Simulation summary

orthorhombic CaCl2 (Pnnm), (010) facet, film thickness 9.6 Å by DFT-PBE -> electron affinity 2.52 eV
Ga2Al2N3As (Pm), C substituting for N (site 2 of 3), 8.33% C by DFT-PBEsol -> density of states within about 0.4 eV of the Fermi level 0.059 states/eV per atom
Ge-I, (110) facet, hydrogen-terminated film, 18.3 Å thick by DFT-PBE -> ionization potential 4.32 eV
chalcopyrite AgInSe2 (I-42d), (110) facet, film thickness 6.6 Å by DFT-PBE -> surface energy 0.27 J/m²
In2NSb (R3m), (11-20) surface, 3.9 Å film by DFT-PBE -> electron affinity 3.94 eV
Cs2PtH3F3 (Fmm2), (110) facet, film thickness 6.2 Å by DFT-r2SCAN -> electron affinity 2.47 eV
CdZnS2 (P3m1), point defect Li_i⁰, simulation box of 36 atoms by DFT-PBEsol -> calculated widest gap near the Fermi level 1.316 eV, calculated gap between filled and empty levels 0.000 eV
Al5P2As3 (R3m), (11-20) facet, film thickness 4.0 Å by DFT-PBE -> surface energy 0.60 J/m²
In6PAs5 (Pm), point defect Se_As (site 4 of 5), 1 in every 10 substituted by DFT-r2SCAN -> lattice constant a 7.500 Å, lattice constant b 4.319 Å, lattice constant c 10.55 Å, mean distance from the doped site to its 4 nearest neighbours 2.752 Å, change in volume per atom 1.668 %
LaYPd5Zn5 (P3m1), point defect Zn_Pd⁰ (next to 3 La, 3 Pd and 6 Zn), 36-site supercell, all Δμ = 0 relative to the elemental phases by DFT-PBE (remark: doubtful: it includes the strain energy of another functional's geometry) -> formation energy 0.83 eV
InGa2P2As (Imm2), (010) facet, film thickness 6.0 Å by DFT-PBEsol -> work function 5.00 eV
Bi2OS2 (P4/nmm), 2D sheet, 1-layer by r2SCAN+rVV10 -> electron affinity 3.97 eV
Ti2P (P-62m), point defect V_P⁰ (site 2 of 2), simulation box of 27 atoms by DFT-PBE (remark: doubtful) -> density of states within about 0.4 eV of the Fermi level 0.711 states/eV per atom
Rh2O3(II)-type In2O3, (100) facet, film thickness 16.0 Å by DFT-PBE -> ionization potential 5.93 eV [experiment: In2O3 (Ia-3): ionisation energy 8.15 eV]
Bi4Sb2STe8 (P-1), point defect Ge_Bi (next to 2 S and 4 Te), 1 in every 8 substituted by r2SCAN+rVV10 -> substitution energy 0.90 eV
CaAg (Cmcm), (010) facet, film thickness 11.4 Å by PW91 (remark: doubtful: it includes the strain energy of another functional's geometry) -> surface energy 0.53 J/m²